| compound | space group | theory | remark | energy relative to the I4/mmm order [meV/atom] |
|---|---|---|---|---|
| Pb₄S₃Se | Cmmm | SevenNet-l3i5 (machine-learned potential) | - | -0.957 |
| Co₂NiSi₆ | Cmmm | DFT-LDA | doubtful: it includes the strain energy of another functional's geometry | -3.060 |